DFT results

compound, symmetry, theory, remark, result
orthorhombic AlB5N6, Amm2, GFN1-xTB (tight binding), doubtful: it relaxed to a cell whose proportions differ from the given one's by over 8%, effective mass of electrons 1.28 m_0
tetragonal GaBN2, P-4m2, r²SCAN, -, ρ_calc 5.348 g/cm^3; average nearest-neighbour interatomic distance 1.708 Å; cell parameter a 2.824 Å; c-axis length 4.227 Å; mean distance d_avg of the 4 nearest atoms from the N site 1.772 Å
monoclinic PdNiGeSi, Pm, PBEsol, -, density of states within about 0.2 eV of the Fermi energy 0.294 states/eV per atom; arithmetic mean of the Voigt and Reuss shear moduli 66.39 GPa; E_VRH 175.2 GPa
monoclinic Bi4PO4I, C2/m, PBE+D3, -, theoretical band-gap energy 0.22 eV